With r2SCAN meta-GGA, we obtain for PdIrLa3 in C2/m a mean Bader atomic volume of lanthanum of 29.0 Å3, a mean Bader atomic volume of iridium of 34.5 Å3 and a mean Bader atomic volume of palladium of 33.7 Å3.
Calculations on Cu2EuSiS4 in I-42m with r2SCAN meta-GGA yield a Bader partial charge averaged over Eu sites of 1.53 e, a Bader partial charge averaged over Cu sites of 0.51 e, a Bader partial charge averaged over Si sites of 2.69 e and a Bader partial charge averaged over S sites of -1.31 e.
Calculations on ordered LaMg0.5Zn1.5Pt in Cm with r2SCAN meta-GGA yield a calculated band gap in the presence of spin-orbit coupling of 0.00 eV.
Calculations on YSc5Rh6 in Cmmm with r2SCAN meta-GGA yield a Bader partial charge averaged over Y sites of 1.58 e, a Bader partial charge averaged over Sc sites of 1.58 e and a Bader partial charge averaged over Rh sites of -1.58 e.
Calculations on CuIr2Ni3 in Fddd with r2SCAN meta-GGA yield a mean Bader atomic volume of nickel of 10.1 Å3, a mean Bader atomic volume of iridium of 15.9 Å3 and a mean Bader atomic volume of copper of 10.2 Å3.
With r2SCAN meta-GGA, we obtain for HfScP2 in I4_1/amd a mean Bader atomic volume of scandium of 10.4 Å3, a mean Bader atomic volume of hafnium of 13.3 Å3 and a mean Bader atomic volume of phosphorus of 24.5 Å3.
With HSE06 hybrid DFT, we obtain for (N2H6)Br2·2H2O in P21/c a calculated bandgap energy of 5.8 eV.
Calculations on C14H12BrNO2 in Pc with r2SCAN+SOC yield a spin splitting of the valence band of 0.00 meV and a spin-orbit-induced spin splitting in the conduction band of 0.00 meV.